First-principles data

[DFT (LDA)] AgAlSe2 in R-3m (remark: without LO-TO splitting): maximum zone-center phonon frequency (no LO-TO splitting) = 345 1/cm
[r2SCAN+D3(BJ)-ATM] Na3TaSe4 in I-42m, at 3 GPa (remark: without LO-TO splitting): maximum zone-center phonon frequency (no LO-TO splitting) = 293 1/cm
[N12] CaRu2Ge2 in I4/mmm (remark: without LO-TO splitting): maximum zone-center phonon frequency (no LO-TO splitting) = 284 1/cm
[DFT (r2SCAN)] Ge6MoWCo4 in I4/mmm (remark: without LO-TO splitting): maximum zone-center phonon frequency (no LO-TO splitting) = 233 1/cm
[PET-OMAD-S (machine-learned potential)] ScInSe3 in P2_1/m (remark: without LO-TO splitting): maximum zone-center phonon frequency (no LO-TO splitting) = 280 1/cm
[MACE-MPA-0 (machine-learned potential)] Tl4IrO4 in C2/m (remark: doubtful: it relaxed to a cell whose proportions differ from the given one's by over 8%; without LO-TO splitting): maximum zone-center phonon frequency (no LO-TO splitting) = 617 1/cm
[hybrid DFT (HSE06)] Cu3PS4 in P-43m (remark: without LO-TO splitting): maximum zone-center phonon frequency (no LO-TO splitting) = 486 1/cm; vs lab value: Cu3PS4 (Pmn21): highest zone-centre phonon 539 cm⁻¹ (298 K, A' mode, IR and Raman)
[GFN1-xTB (tight binding)] Pb5Se4Te in C2/m, -0.75% uniaxial strain along [001] (remark: without LO-TO splitting): maximum zone-center phonon frequency (no LO-TO splitting) = 179 1/cm
[SevenNet-l3i5 (machine-learned potential)] ScCo2B2 in Fddd (remark: doubtful: it relaxed to a cell whose proportions differ from the given one's by over 8%; without LO-TO splitting): maximum zone-center phonon frequency (no LO-TO splitting) = 718 1/cm
[HISS] ScAgGa in P-6m2, -0.75% uniaxial strain along [1-100] (remark: without LO-TO splitting): maximum zone-center phonon frequency (no LO-TO splitting) = 221 1/cm
[DFT (r2SCAN)] Ge4C in R3m, +1% biaxial strain in the (0001) plane (remark: without LO-TO splitting): maximum zone-center phonon frequency (no LO-TO splitting) = 633 1/cm
[DFT (PBEsol)] InAl2Sb3 in I-4m2 (remark: without LO-TO splitting): maximum zone-center phonon frequency (no LO-TO splitting) = 322 1/cm
[HISS] La3Ni2Au in P4/mmm, on the lattice of Y3Ni2Au (remark: without LO-TO splitting): maximum zone-center phonon frequency (no LO-TO splitting) = 142 1/cm
[r2SCAN+D3(BJ)] InGa5Te3Se3 in Cm, +2% uniaxial strain along [010], other dimensions held (remark: without LO-TO splitting): maximum zone-center phonon frequency (no LO-TO splitting) = 291 1/cm
[hybrid DFT (HSE06)] BaPtSn2Si in I4mm (remark: without LO-TO splitting): maximum zone-center phonon frequency (no LO-TO splitting) = 323 1/cm
[DFT (PBEsol)] K2Li4BiSb in Pmm2 (remark: without LO-TO splitting): maximum zone-center phonon frequency (no LO-TO splitting) = 386 1/cm